First-principles data

HSE06 (relaxed in HSE06) + transition-state theory with r2SCAN prefactors run on amorphous InGaZnO₄ with an O vacancy, averaged across samples (remark: a learned potential made the glass; not checked against measurements) finished: log10 of the defect's diffusivity in cm²/s (at 100 °C, Fermi level at the conduction band minimum, with trapping at charge 0) = -19.9, log10 of the defect's diffusivity in cm²/s (at 200 °C, Fermi level at the conduction band minimum, with trapping at charge 0) = -15.9, log10 of the defect's diffusivity in cm²/s (at 300 °C, Fermi level at the conduction band minimum, with trapping at charge 0) = -13.4, log10 of the defect's diffusivity in cm²/s (at 400 °C, Fermi level at the conduction band minimum, with trapping at charge 0) = -11.6
HISS + transition-state theory with r2SCAN prefactors run on H at an interstitial site in a-Ga₂O₃, 180-atom model no. 1 (remark: a learned potential made the glass; the activation energy is too high, to judge by measurements) finished: log10 of the defect's diffusivity in cm²/s (charge +1, at 100 °C) = -22.5, log10 of the defect's diffusivity in cm²/s (charge +1, at 200 °C) = -17.8, log10 of the defect's diffusivity in cm²/s (charge +1, at 300 °C) = -14.7, log10 of the defect's diffusivity in cm²/s (charge +1, at 400 °C) = -12.6
HISS + transition-state theory with r2SCAN prefactors run on V_O defect in amorphous In-Ga oxide, In/Ga = 1/1, 180-atom model no. 1 (remark: a learned potential made the glass; not checked against measurements; the highest saddle's energy is only estimated) finished: log10 of the defect's diffusivity in cm²/s (charge +2, at 100 °C) = -25.8, log10 of the defect's diffusivity in cm²/s (charge +2, at 200 °C) = -20.7, log10 of the defect's diffusivity in cm²/s (charge +2, at 300 °C) = -17.4, log10 of the defect's diffusivity in cm²/s (charge +2, at 400 °C) = -15.0
DD-PBE0 + transition-state theory with r2SCAN prefactors run on an O vacancy in amorphous In-Ga oxide (In:Ga = 3:1), mean over samples (remark: a learned potential made the glass; not checked against measurements) finished: log10 of the defect's diffusivity in cm²/s (charge +2, at 100 °C) = -20.6, log10 of the defect's diffusivity in cm²/s (charge +2, at 200 °C) = -16.5, log10 of the defect's diffusivity in cm²/s (charge +2, at 300 °C) = -13.9, log10 of the defect's diffusivity in cm²/s (charge +2, at 400 °C) = -12.0
DD-PBE0 + transition-state theory with r2SCAN prefactors run on hydrogen interstitial (H_i) in a-In-Ga-Zn-O with In:Ga:Zn = 1:3:2, 168-atom model no. 6 (remark: a learned potential made the glass; the activation energy is too high, to judge by measurements) finished: log10 of the defect's diffusivity in cm²/s (charge +1, at 100 °C) = -16.4, log10 of the defect's diffusivity in cm²/s (charge +1, at 200 °C) = -13.0, log10 of the defect's diffusivity in cm²/s (charge +1, at 300 °C) = -10.8, log10 of the defect's diffusivity in cm²/s (charge +1, at 400 °C) = -9.3
HSE06 + transition-state theory with r2SCAN prefactors run on oxygen vacancy (V_O) in amorphous indium gallium zinc oxide with In:Ga:Zn = 1:1:2, 162-atom model no. 4 (remark: a learned potential made the glass; not checked against measurements; corrected for the glass's own relaxation) finished: log10 of the defect's diffusivity in cm²/s (charge +2, at 100 °C) = -15.5, log10 of the defect's diffusivity in cm²/s (charge +2, at 200 °C) = -12.8, log10 of the defect's diffusivity in cm²/s (charge +2, at 300 °C) = -11.0, log10 of the defect's diffusivity in cm²/s (charge +2, at 400 °C) = -9.8
DD-PBE0 + transition-state theory with r2SCAN prefactors run on oxygen vacancy (V_O) in amorphous indium gallium zinc oxide with In:Ga:Zn = 3:1:1, 168-atom model no. 5 (remark: a learned potential made the glass; not checked against measurements; corrected for the glass's own relaxation) finished: log10 of the defect's diffusivity in cm²/s (charge +2, at 100 °C) = -14.0, log10 of the defect's diffusivity in cm²/s (charge +2, at 200 °C) = -11.5, log10 of the defect's diffusivity in cm²/s (charge +2, at 300 °C) = -10.0, log10 of the defect's diffusivity in cm²/s (charge +2, at 400 °C) = -8.9
HISS + transition-state theory with r2SCAN prefactors run on hydrogen interstitial (H_i) in a-In-Ga-Zn-O with In:Ga:Zn = 1:4:1, 174-atom model no. 5 (remark: a learned potential made the glass; the activation energy is too high, to judge by measurements; the highest saddle's energy is only estimated) finished: log10 of the defect's diffusivity in cm²/s (at 300 °C, Fermi level at the conduction band minimum, with trapping at charge -1) = -15.3
HSE06 (relaxed in HSE06) + transition-state theory with r2SCAN prefactors run on V_O defect in amorphous In-Ga oxide, In/Ga = 1/5, 180-atom model no. 3 (remark: a learned potential made the glass; not checked against measurements; corrected for the glass's own relaxation) finished: log10 of the defect's diffusivity in cm²/s (at 100 °C, Fermi level at the conduction band minimum, with trapping at charge 0) = -26.3, log10 of the defect's diffusivity in cm²/s (at 200 °C, Fermi level at the conduction band minimum, with trapping at charge 0) = -21.2, log10 of the defect's diffusivity in cm²/s (at 300 °C, Fermi level at the conduction band minimum, with trapping at charge 0) = -17.7, log10 of the defect's diffusivity in cm²/s (at 400 °C, Fermi level at the conduction band minimum, with trapping at charge 0) = -15.3
DD-PBE0 + transition-state theory with r2SCAN prefactors run on an O vacancy in amorphous In-Ga-Zn oxide (In:Ga:Zn = 2:1:3), 162-atom sample no. 7 (remark: a learned potential made the glass; not checked against measurements) finished: log10 of the defect's diffusivity in cm²/s (at 100 °C, Fermi level at the conduction band minimum, with trapping at charge 0) = -22.7, log10 of the defect's diffusivity in cm²/s (at 200 °C, Fermi level at the conduction band minimum, with trapping at charge 0) = -17.9, log10 of the defect's diffusivity in cm²/s (at 300 °C, Fermi level at the conduction band minimum, with trapping at charge 0) = -14.8, log10 of the defect's diffusivity in cm²/s (at 400 °C, Fermi level at the conduction band minimum, with trapping at charge 0) = -12.6
DD-PBE0 + transition-state theory with r2SCAN prefactors run on hydrogen interstitial (H_i) in a-In-Ga-Zn-O with In:Ga:Zn = 3:2:1, 174-atom model no. 8 (remark: a learned potential made the glass; the activation energy is too high, to judge by measurements) finished: log10 of the defect's diffusivity in cm²/s (charge +1, at 100 °C) = -15.7, log10 of the defect's diffusivity in cm²/s (charge +1, at 200 °C) = -12.8, log10 of the defect's diffusivity in cm²/s (charge +1, at 300 °C) = -10.9, log10 of the defect's diffusivity in cm²/s (charge +1, at 400 °C) = -9.6
DD-PBE0 + transition-state theory with r2SCAN prefactors run on hydrogen interstitial defect in a-In-Zn-O, In/Zn = 1/3, averaged across samples (remark: a learned potential made the glass; the activation energy is too high, to judge by measurements) finished: log10 of the defect's diffusivity in cm²/s (at 100 °C, Fermi level at the conduction band minimum, with trapping at charge -1) = -19.0, log10 of the defect's diffusivity in cm²/s (at 200 °C, Fermi level at the conduction band minimum, with trapping at charge -1) = -15.2, log10 of the defect's diffusivity in cm²/s (at 300 °C, Fermi level at the conduction band minimum, with trapping at charge -1) = -12.7, log10 of the defect's diffusivity in cm²/s (at 400 °C, Fermi level at the conduction band minimum, with trapping at charge -1) = -11.0
HSE06 + transition-state theory with r2SCAN prefactors run on H at an interstitial site in a-In₂O₃, averaged across samples (remark: a learned potential made the glass; the activation energy is too high, to judge by measurements) finished: log10 of the defect's diffusivity in cm²/s (charge +1, at 100 °C) = -18.2, log10 of the defect's diffusivity in cm²/s (charge +1, at 200 °C) = -14.7, log10 of the defect's diffusivity in cm²/s (charge +1, at 300 °C) = -12.4, log10 of the defect's diffusivity in cm²/s (charge +1, at 400 °C) = -10.8
HSE06 (relaxed in HSE06) + transition-state theory with r2SCAN prefactors run on hydrogen interstitial (H_i) in a-In-Ga-Zn-O with In:Ga:Zn = 10:1:1, 177-atom model no. 5 (remark: a learned potential made the glass; the activation energy is too high, to judge by measurements) finished: log10 of the defect's diffusivity in cm²/s (charge +1, at 100 °C) = -19.2, log10 of the defect's diffusivity in cm²/s (charge +1, at 200 °C) = -15.4, log10 of the defect's diffusivity in cm²/s (charge +1, at 300 °C) = -12.9, log10 of the defect's diffusivity in cm²/s (charge +1, at 400 °C) = -11.2
r2SCAN + transition-state theory run on interstitial H in amorphous In-Ga oxide (In:Ga = 1:2), 180-atom sample no. 5 (remark: a learned potential made the glass; the activation energy is too high, to judge by measurements) finished: log10 of the defect's diffusivity in cm²/s (at 100 °C, Fermi level at the conduction band minimum, with trapping at charge -1) = -17.5, log10 of the defect's diffusivity in cm²/s (at 200 °C, Fermi level at the conduction band minimum, with trapping at charge -1) = -13.9, log10 of the defect's diffusivity in cm²/s (at 300 °C, Fermi level at the conduction band minimum, with trapping at charge -1) = -11.6, log10 of the defect's diffusivity in cm²/s (at 400 °C, Fermi level at the conduction band minimum, with trapping at charge -1) = -10.1
HSE06 (relaxed in HSE06) + transition-state theory with r2SCAN prefactors run on V_O defect in amorphous In-Zn oxide, In/Zn = 1/1, 162-atom model no. 5 (remark: a learned potential made the glass; not checked against measurements; the highest saddle's energy is only estimated; corrected for the glass's own relaxation) finished: log10 of the defect's diffusivity in cm²/s (charge +2, at 100 °C) = -17.7, log10 of the defect's diffusivity in cm²/s (charge +2, at 200 °C) = -14.5, log10 of the defect's diffusivity in cm²/s (charge +2, at 300 °C) = -12.5, log10 of the defect's diffusivity in cm²/s (charge +2, at 400 °C) = -11.0